InGaZnO4 in P2/m, interstitial F, Ga and Zn ordered in rows, charge 0, spin 1/2, about Cs symmetry, nucleus: Zn with 4 O at 1.96 to 1.99 Å, 3.53 Å from the atom with the most spin, mean of 2 alike by r2SCAN on HSE06 geometries (remark: the isotropic part lacks core polarization) -> isotropic part of the zinc-67 hyperfine coupling -9.95 MHz, ⁶⁷Zn anisotropic hyperfine constant b (A∥ = a + 2b) 1.08 MHz
ZnO, Cu-vacancy pair (Cu_Zn–V_Zn), charge 0, spin 3/2, about C1 symmetry, nucleus: Zn with 4 O at 1.94 to 2.01 Å, 4.57 Å from the atom with the most spin by DD-PBE0 on HSE06 geometries (remark: sensitive to the k-mesh; the isotropic part lacks core polarization) -> isotropic part of the zinc-67 hyperfine coupling -6.37 MHz, ⁶⁷Zn anisotropic hyperfine constant b (A∥ = a + 2b) -0.60 MHz